First-principles data

orthorhombic Al4MgSr [No. 65] by DFT-HSE06 => calculated electronic band gap 0.00 eV
hexagonal AuCaP [No. 194] by rev-vdW-DF2 => calculated electronic band gap 0.00 eV
trigonal AgCu2Sn2 [No. 164] by DFT (LDA) => calculated electronic band gap 0.00 eV
monoclinic CdMg3S2Te2 [No. 6], biaxially strained by -0.75% in the (001) plane by DFT-HSE06 => calculated electronic band gap 1.84 eV
orthorhombic K2LiNaSSe [No. 25] by DFT-HSE06 => calculated electronic band gap 3.49 eV
SrMg2Se3 [Immm] by vdW-DF2 => calculated electronic band gap 1.66 eV
CuAu-type AIS by DFT-HSE06 => calculated electronic band gap 1.37 eV [experimental value: AgInS2 (phase not stated): band gap 1.95 eV]
tetragonal Cu2InMgZr8 [No. 139] by DFT-HSE06 => calculated electronic band gap 0.00 eV
NaGeAs [P63mc], on the lattice of NaGeP by r2SCANh => calculated electronic band gap 1.27 eV
tetragonal AgC2Cs [No. 131] by DD-r2SCANH => calculated electronic band gap 4.78 eV
rhombohedral CHfNb [No. 160] by PBEsol+DMFT => calculated electronic band gap 0.00 eV
rhombohedral B2O6PbSn [No. 148] by r2SCAN0+SOC => calculated electronic band gap 5.85 eV